* ordered In$_{0.5}$Al$_{1.5}$O$_3$ in No. 8: PBE+D3(BJ) electron band mass 0.34 m_0
* HfTi2SiO8 in C2/m: r2SCAN unit-cell edge length a 8.960 Å, b-axis length 5.958 Å, cell length c 4.576 Å, D$_{calc}$ 5.851 g/cm3, mean nearest-neighbor separation 1.865 Å, lattice angle β of the conventional cell 91.04 °
* FeAg$_6$O$_4$ in No. 186: r2SCAN max. atomic spin moment m$_s$ 3.850 μB
* BiKTe$_2$ in No. 166, ε$_{biax}$ = +1.6% in the (0001) plane: PBE electron band mass 0.15 m_0
* AuInAg$_6$S$_4$ in No. 148: PET-OMAD-S (machine-learned potential) V/N 19 Å3/atom
* ordered In$_{0.25}$Ga$_{0.75}$Se$_{0.75}$S$_{0.25}$ in No. 156, under 3 GPa pressure: PBE+D3(BJ) V/N 23 Å3/atom
* ordered Ga$_{0.6}$Al$_{0.4}$P in No. 119, constrained to the Ga$_3$Al$_2$As$_5$ lattice: PBE (remark: doubtful) mean clamped-ion dielectric constant 10.86, long-wavelength refractive index n$_∞$ averaged over polarisation directions 3.296
* PtW in No. 51: PBE (remark: without LO-TO splitting) ω$_{max}$(Γ) 178 1/cm